Computed values

Crystal  Symmetry  System  Theory  Remark  Result
substitutional B at a Si site of the coincidence interface joining Si-terminated NiSi2(111) to O-terminated alpha-quartz SiO2(0001)  -  solute occupying the most open Si site, one per 0.88 nm², surface cells matched 7:4, rotated by 19.1°, SiO2 strained 2.4% and 2.4%  r²SCAN  not checked against measurements; an idealized interface, with no sites tried inside the SiO2; the partner has distorted  segregation energy from a substitutional site in bulk NiSi2 (negative if bound) -0.05 eV
amorphous gallium zinc oxide with an atomic Ga:Zn ratio of 1:1  -  Ga atom (bonded to 4 O; 3.69 Å from the defect) at interstitial H (charge -1; as H on metal; nearest metals Zn at 1.6 Å, Zn at 1.8 Å, Ga at 2.8 Å, Zn at 2.9 Å and Zn at 2.9 Å)  r²SCAN  such values missed their lab check; a learned potential made the glass; usually not the lowest form at this charge  quadrupole coupling C_Q of ⁷¹Ga -8.3 MHz; field-gradient asymmetry η 0.86
cyclo[CCCHCCH(O)CH]_ad → CHCCCHCCHO_ad on the (100) surface of Ir  -  -  rev-vdW-DF2  this method missed its lab check  activation barrier from the adsorbed reactant 0.67 eV
reaction HI* → H* + I* on Ru/Si-terminated CsCl-type RuSi(110) precovered with 5.1 I per nm²  -  0.97 nm² surface supercell  harmonic transition-state theory on RPBE//rev-vdW-DF2  the reactant is unbound in this method, so this means little  log10 of the forward rate constant in s⁻¹ (200 °C) 10.6; log10 of the forward rate constant in s⁻¹ (300 °C) 11.1; log10 of the forward rate constant in s⁻¹ (400 °C) 11.4
Al3Hf  I4/mmm, no. 139  free-standing 0.7 nm thick (112) film, Al3Ti-type (D0₂₂), 3 atomic layers, at 300 K, current direction [11-1]  PBEsol on rescaled r2SCAN geometries  not checked against measurements  ballistic conductance per width (Fermi level shifted by -0.2 eV) 3.98 G₀/nm; ballistic conductance per width (Fermi level shifted by -0.1 eV) 4.25 G₀/nm; ballistic conductance per width (Fermi level shifted by +0.1 eV) 4.00 G₀/nm; ballistic conductance per width (Fermi level shifted by +0.2 eV) 4.53 G₀/nm
β-Si3N4(0001) with 6.0 NH and 6.0 Si-H per nm²  -  etch step (*N)2(*NH)SiH + H2O(g) → (*N)(*NH)SiH(OH) + *NH (H2O breaking the Si-N back bond (to *N)), 1.50 nm² supercell  HSE06-D3(BJ)//r2SCAN+rVV10  not checked against measurements  adsorption energy before reaction (negative if bound) -0.38 eV; reaction energy (from the separated reactants to the product) 0.63 eV; reaction energy (from the separated reactants to the product, at the best site found) -0.06 eV
the reaction MoCl5* → MoCl4* + Cl* on Si-terminated tetragonal MoSi2(112) precovered with 6.5 Cl per nm²  -  1.24 nm² cell  harmonic transition-state theory on r2SCAN+rVV10//rev-vdW-DF2  the same calculation in rev-vdW-DF2 missed its lab check on clean surfaces' barriers; the surface itself rearranges; the layer rearranges into a higher form than its reference, and a lower one may exist; an adsorbed state may be short-lived; the barrier may be far too high, as the path may not begin at the reactant's lowest pose; the saddle has no imaginary mode on a rigid slab; may include a further rebuilding of the surface; the saddle is mainly another motion than the bond's breaking; may be too fast, as any rise to the separated fragments isn't counted; further bonds break past the saddle  log10 of the forward rate constant in s⁻¹ (200 °C) -11.4; log10 of the forward rate constant in s⁻¹ (300 °C) -7.7; log10 of the forward rate constant in s⁻¹ (400 °C) -5.1
TiC (titanium(IV) carbide)  Fm-3m, no. 225  interstitial P (P_i), lowest-energy site, kick-out configuration with P on the C site, P coordinated by 1 C and 6 Ti, host C displaced from lattice sites, P referenced to P2 gas  PBEsol on rescaled r2SCAN geometries  not checked against measurements; the lowest interstitial has a host atom off its site, which may take a high barrier to reach; in the undisturbed crystal it would dissolve less, bind to vacancies more strongly and perhaps move faster  solution energy (without zero-point energy) 2.65 eV; solution energy (with zero-point energy from r2SCAN) 2.70 eV
Hf (hafnium metal)  P63/mmc, no. 194  dissolved V  optB86b-vdW on r2SCAN geometries  the same calculation in r2SCAN missed its lab check on differences between solutes  equilibrium activation energy of diffusion by vacancies, from its most stable site 3.02 eV
Mn on Ni sites at the coincidence-matched bcc Ta(110)/NiAl(110) interface  -  interfacial solute density of one atom per 0.70 nm², 2:3 surface cells in coincidence at 0°, tantalum layer strained by 0.1% and 0.1%  r²SCAN  this method missed its lab check; an idealized interface, with no sites tried inside the Ta; the conductor would break within itself first  Rice-Wang change in the work of separation per solute atom (negative if embrittling) (solute on the Ta fracture surface) 0.40 eV; change in the work of separation per area (solute on the Ta fracture surface) 0.09 J/m²
reaction AlH2(iPr-amd)* → AlH(iPr-amd)* + H* on Al-terminated Ni2Al3(10-11)  -  iPr-amd: N,N'-diisopropylacetamidinate  harmonic transition-state theory on RPBE//rev-vdW-DF2  -  log10 of the forward rate constant in s⁻¹ (200 °C) 13.0; log10 of the forward rate constant in s⁻¹ (300 °C) 13.1; log10 of the forward rate constant in s⁻¹ (400 °C) 13.1; log10 of the backward rate constant in s⁻¹ (300 °C, per site at unit coverages) 8.1; log10 of the reaction probability per collision from the gas (300 °C) -6.5
zinc blende indium monophosphide  -  H–S complex (H_i–S_P), charge 0, C3v symmetry, local vibrational mode: the 2nd highest of 4 found about its light atoms, a bend or wag of H across its bond to In, 2-fold degenerate  r²SCAN  the structure may be metastable in r2SCAN  share of the mode's kinetic energy (on the defect's H) 0.97
elemental silicon-I  -  Te–Au complex (Te_Si–Au_Si), charge +1, spin 1, about C3v symmetry, nucleus: Si with 4 Si at 2.34 to 2.36 Å, 3.86 Å from the atom with the most spin, mean of 6 alike  DD-PBE0 on HSE06 geometries  the ground state is unsure; the isotropic part lacks core polarization  isotropic ²⁹Si hyperfine coupling a -6.22 MHz; axial ²⁹Si hyperfine coupling b (A∥ = a + 2b) -2.11 MHz
α-cristobalite SiO2(101) with 4.9 single silanols per nm²  -  those unreacted O-H bonds that were held in place (3 per cell) around the step O-H* + HfBr4 → O-HfBr3* + HBr, 1.6 nm² cell  finite-field PBEsol  not checked against measurements; each bond is taken as a local mode  summed infrared intensity of their stretches (before the step, field normal to the surface) 23 km/mol
AlN:Mg,Ti (16.7 and 16.7 cat%, respectively), layered hexagonal structure with the layers fixed flat  -  pinned to the wurtzite polymorph's (0001) surface mesh, biaxial in-plane strain of +2%, cation disorder from a single Al32Mg8Ti8N48 SQS  r²SCAN  not checked against measurements  lattice constant a 3.253 Å; lattice constant c 4.330 Å
zinc blende Si0.5Ge0.5  F-43m, no. 216  H–Sn complex (H_i–Sn_Ge), an ordered alloy, charge 0, spin 1/2, about C3v symmetry, nucleus: Si with 4 Ge at 2.40 Å, 6.14 Å from the atom with the most spin, mean of 3 alike  PBEsol on HSE06 geometries  this charge is never the stable one; sensitive to the k-mesh; rough, as it's sensitive to the k-mesh; the isotropic part lacks core polarization  isotropic ²⁹Si hyperfine coupling a -3.42 MHz; axial ²⁹Si hyperfine coupling b (A∥ = a + 2b) -1.26 MHz
reaction Ti(CH3)2Cp2* → Ti(CH3)2(Cp)* + (Cp)* on Si-terminated C54-TiSi2(111) precovered with 7.7 CH3 per nm²  -  1.82 nm² surface supercell  optB88-vdW//rev-vdW-DF2  the same calculation in rev-vdW-DF2 missed its lab check on clean surfaces' barriers; the surface itself rearranges; only an estimate, as no saddle converged  activation barrier from the adsorbed reactant 2.88 eV; energy of the transition state relative to the gas-phase reactant 2.07 eV
C diffusion along the coincidence interface of Mo(110) with Ti-terminated TiN(111)  -  near-coincidence 14:13 cell, rotated through 0.8°, TiN layer under 0.2% and -2.7% in-plane strain  RPBE  the same calculation in r2SCAN missed its lab check; an idealized interface  migration barrier of the interstitial C (along [-111]) 2.25 eV; migration barrier of the interstitial C (along [1-12]) 2.25 eV
SiH3N(CH3)2/Mo3Si(110) (Si termination, N(CH3)2 precoverage 3.7 nm⁻²)  -  1.35 nm² surface supercell  RPBE//rev-vdW-DF2  the same calculation in rev-vdW-DF2 missed its lab check on clean surfaces; the layer rearranges into a higher form than its reference, and a lower one may exist; the search may have missed a lower arrangement of the layer  adsorption energy (negative if bound) -0.19 eV; change in adsorption energy from the clean surface (positive if weaker) 0.91 eV
α-aluminum(III) oxide  -  O–Y complex (O_i–Y_Al), charge +2, spin 1, about C1 symmetry, nucleus: O with 3 Al at 1.90 to 2.17 Å, 1 O at 2.08 Å and 1 Y at 2.35 Å, 4.87 Å from the atom with the most spin  r2SCAN on HSE06 geometries  in a test radical the isotropic part was over 25% off the all-electron value  isotropic ¹⁷O hyperfine coupling a -37.3 MHz; axial ¹⁷O hyperfine coupling b (A∥ = a + 2b) -42.1 MHz
P42/nmc-phase ZrO2 whose cation sites are 6.25% Ho and whose O sites are 1.56% vacant, the vacancies compensating the dopant  -  stress-free, Zr30Ho2O63 SQS supercell, one configuration  r²SCAN  the same calculation in r2SCAN+rVV10 missed its lab check  mean static permittivity (at fixed strain) 46.8; lowest principal static permittivity (at fixed strain) 20.6; middle principal static permittivity (at fixed strain) 58.2; highest principal static permittivity (at fixed strain) 61.6
W/Os(0001) (single adatom)  -  -  transition-state theory on PBEsol with r2SCAN+rVV10's prefactor  the same calculation in r2SCAN+rVV10 missed its lab check on barriers  rate per path of hopping in the easiest direction (25 °C) 3.5 s⁻¹; rate per path of hopping in the easiest direction (100 °C) 850 s⁻¹; rate per path of hopping in the easiest direction (250 °C) 440000 s⁻¹; rate per path of hopping in the easiest direction (400 °C) 1.4e+07 s⁻¹
clean (110) surface of tungsten  -  C atom (bonded to 3 H and C; one of 2 alike) of intact adsorbed SiMe3(NEt2), surface coverage 0.88 nm⁻²  r2SCAN ΔSCF on r2SCAN+rVV10 geometries  not checked against measurements  initial-state part of the C 1s shift (relative to C bonded to 3 H and C in gaseous SiMe3(NEt2), after adding the adsorbate-free surface's work function) 1.96 eV
bare 4H-SiC(11-20)  -  surface C atom (bonded to 3 Si, and to In of the adsorbate; level with the adsorbate-free surface's top heavy atom) beside reacted InMe3 (split into CH3In (on C and Si), CH3 (on Si) and CH3 (on C)), surface coverage 0.93 nm⁻²  r2SCAN on r2SCAN+rVV10 geometries  other products may be lower  Bader charge of C (ground state) -2.58 e; Bader charge of C (with the core hole, counting its charge) -2.28 e
Ru(0001) with one fcc-bound H atom per top-layer Ru atom  -  S atom (bonded to 2 O, and to 2 Ru of the surface) of intact adsorbed SO2, surface coverage 0.99 nm⁻²  RPBE ΔSCF on r2SCAN+rVV10 geometries  a bond of the surface opens  core-level S 2p3/2 binding energy (from the Fermi level, calibrated to one measured line) 164.89 eV
fluorinated monoclinic HfO2(-111), with 18.3 F per nm²  -  one impact of a neutral 50 eV Kr atom, incident along the normal, on a line that passes 1.14 Å from F 1.0 Å above the top and 1.30 Å from Hf 0.5 Å below the top, slab at 0 K, depths below the host's highest atom, negative above it  r2SCAN molecular dynamics  one trajectory, not a mean  distance from the projectile to its nearest atom (at 1.2 fs) 3.34 Å; distance from the projectile to its nearest atom (at 7.3 fs) 2.74 Å; distance from the projectile to its nearest atom (at 13.4 fs) 2.19 Å; distance from the projectile to its nearest atom (at 19.6 fs) 1.80 Å; distance from the projectile to its nearest atom (at 26.4 fs) 1.89 Å; distance from the projectile to its nearest atom (at 34.1 fs) 1.97 Å
gas-phase reaction CpRh(CO)2 + CH3CH2OH → Rh(CH3CH2O)(CO)2 + C5H6  -  -  PW6B95-D3(BJ)//ωB97X-D3(BJ)  the same calculation in ωB97M-V missed its lab check on transition metals' reaction enthalpies  reaction enthalpy at 298 K 151.6 kJ/mol
H-covered AlN(0001)-2×2 with N adatoms  -  reaction H(g) + H* → H2(g) (abstraction by a radical) at a surface N adatom, 1.00 nm² cell  HSE06-D3(BJ)//r2SCAN+rVV10  not checked against measurements  adsorption energy before reaction (negative if bound) -0.01 eV; reaction energy (from the separated reactants to the separated products) 0.65 eV; reaction energy (from the separated reactants to the adsorbed products, before desorption) 0.58 eV; desorption energy of the gaseous product 0.07 eV
reaction TaH2(NH3)Cp2* → TaH2(NH2)Cp2* + H* on N-terminated ε-TaN(10-11)  -  -  r2SCAN+rVV10//rev-vdW-DF2  the same calculation in rev-vdW-DF2 missed its lab check; an adsorbate's ring lies on the surface, and has nearly left its metal; the saddle is mainly another motion than the bond's breaking  activation barrier from the adsorbed reactant 1.61 eV
gas-phase protonolysis TS for Ga(C2H5)3 + HBr → Ga(C2H5)2Br + C2H6  -  on the singlet potential energy surface  ωB97X-D3(BJ)  -  Ga-C distance (breaking bond) 2.08 Å; Ga-C Mayer bond order (breaking bond) 0.76; H-Br distance (breaking bond) 1.57 Å; H-Br Mayer bond order (breaking bond) 0.65; Ga-Br distance (forming bond) 2.76 Å; Ga-Br Mayer bond order (forming bond) 0.31
amorphous indium gallium oxide with an atomic In:Ga ratio of 1:1  -  In atom (bonded to 6 O; 3.51 Å from the defect) at an O vacancy (charge +2; the missing O was bonded to 3 In; nearest metals In at 2.7 Å, In at 2.7 Å, Ga at 2.8 Å, In at 2.9 Å and In at 3.2 Å)  r²SCAN  not checked against measurements; a learned potential made the glass; without the cell's charged background, about 0.2 eV higher per unit of positive charge; with the core hole its sign may differ  initial-state In 1s binding-energy shift (relative to its element's mean in the defect-free film) 0.47 eV; initial-state In 1s binding-energy shift (relative to the same atom without the defect) 0.20 eV
amorphous indium zinc oxide with an atomic In:Zn ratio of 1:2  -  Zn atom (bonded to 4 O; 3.60 Å from the defect) at an O vacancy (charge +2; the missing O was bonded to 2 In and 2 Zn; nearest metals Zn at 2.2 Å, In at 2.5 Å, Zn at 2.6 Å, In at 2.6 Å and Zn at 3.3 Å)  r²SCAN  such values missed their lab check; a learned potential made the glass  quadrupole coupling C_Q of ⁶⁷Zn 25.6 MHz; field-gradient asymmetry η 0.32